Simulation summary

According to RPBE + harmonic transition-state theory on rescaled rev-vdW-DF2 geometries and vibrations, H penetration into Rh(100) (deeper penetration, 0–2.15 Å → 2.15–4.3 Å, of the weakest-bound H from a 15.5 nm⁻² layer (9 per cell), most stable site to most stable site, other adatoms kept on the surface, no tunneling correction) (remark: not checked against measurements) has a base-10 logarithm of the rate constant in s⁻¹ at 200 °C of 8.2, a base-10 logarithm of the rate constant in s⁻¹ at 300 °C of 9.0 and a base-10 logarithm of the rate constant in s⁻¹ at 400 °C of 9.5.
At the DFT-r2SCAN level, interfacial Ru in the Mo(110)/N-TaN(0001) coincidence interface (N-terminated TaN, WC structure type) (one solute per 1.05 nm² of interface, lattice-matched at 15:14 surface cells with a 0.4° twist, mismatch strain of 1.4% and -0.7% taken up by TaN) (remark: this method missed its lab check; an idealized interface, with no sites tried inside the TaN; the fracture surfaces are metastable) shows a change in ideal work of separation per segregant atom, Rice-Wang thermodynamic model, segregant on the Mo fracture surface (negative if embrittling) of -0.37 eV and a change in work of separation per unit area (solute on the Mo fracture surface) of -0.06 J/m2.